Computed values

* HfZrCN (No. 160), Ti_Hf, site fraction 1/7: r²SCAN+SOC density of states within about 0.4 eV of the Fermi level 0.240 states/eV per atom
* PbSi5Ge6 (P3m1), Bi substituting for Ge (site 2 of 6), 1 in 18: LDA density of states within about 0.4 eV of the Fermi level 0.201 states/eV per atom
* LiAlPI (No. 160), Zn_Li, with 14.3% zinc: LDA density of states within about 0.4 eV of the Fermi level 0.204 states/eV per atom
* Hf2Zr2NbN5 (R3m), P substituting for N (next to 3 Hf and 3 Nb), 1 in 20: r²SCAN+D3(BJ) density of states within about 0.4 eV of the Fermi level 0.300 states/eV per atom
* Ga7AsSb6 (No. 8), Sn_Sb (site 3 of 6), site fraction 1/18: r²SCAN+rVV10 (remark: doubtful) density of states within about 0.4 eV of the Fermi level 0.086 states/eV per atom
* SmMn2Si2 (I4/mmm), Mo substituting for Mn, under -3% of biaxial strain in the (001) plane (on the ordered crystal's own axes), 25% Mo: GGA-PBEsol (remark: doubtful) density of states within about 0.4 eV of the Fermi level 1.753 states/eV per atom, spin polarisation near the Fermi level 70.29 %
* ordered Ge0.5Si2.5C (No. 38), neutral V_Ge, simulation box of 32 atoms: r²SCAN+rVV10 (remark: doubtful: the average over energy may be far from the value at the Fermi level itself, and can even change the other way) density of states within about 0.4 eV of the Fermi level 0.154 states/eV per atom
* ordered Bi2Te0.25Se0.75 (No. 156), In_Bi (site 6 of 8), site fraction 1/32: r²SCAN+D3(BJ)-ATM density of states within about 0.4 eV of the Fermi level 0.409 states/eV per atom
* HfMoCN (No. 156): r²SCAN density of states within about 0.4 eV of the Fermi level 0.355 states/eV per atom
* ordered Ti0.5Hf0.5WSi2 (No. 25): PBE+SOC density of states within about 0.4 eV of the Fermi level 0.512 states/eV per atom
* Si7C (No. 215): GGA-PBE density of states within about 0.4 eV of the Fermi level 0.075 states/eV per atom
* InGaNAs (No. 160), neutral Ga_i, -1% biaxial strain in the (0001) plane of the ordered structure, 28-atom supercell: GGA-PBE density of states within about 0.4 eV of the Fermi level 0.107 states/eV per atom